First-principles data

Cu4Ni, thin film exposing the (110) face, ~8 Å slab cut parallel to {210} of the cubic parent structure, with Ir occupying the outermost Cu sites / PBEsol / magnetic moment: 0.27 μB per atom
InNi2Pu2 [P4/mbm] / v2-sregTM (remark: not the ground state) / magnetic moment: 2.02 μB per atom
NdRbO2 (11-20) surface [R-3m], d_slab = 3.6 Å / PBEsol / magnetic moment: 0.75 μB per atom
MnTlCs2Cl6, thin film exposing the (110) face, roughly 8 angstroms thick, using the ordered phase's crystallographic axes / PBEsol / magnetic moment: 0.40 μB per atom